First-principles data

crystal & case & method & remark & Zr Bader charge (ground state) [e] & Bader charge of Zr with the core hole (hole charge included) [e] \\
\hline
bare monoclinic-phase ZrO₂ (-111) substrate & surface Zr atom (bonded to 7 O, and to F of the adsorbate; 1.4 Å below the adsorbate-free surface's top heavy atom) beside reacted hexafluorobutadiene (split into C4F4 (on O and Zr) and 2 × F (on Zr)), surface coverage 0.75 nm⁻² & r²SCAN on r²SCAN+rVV10 geometries & other products may be lower & 2.65 & 2.70 \\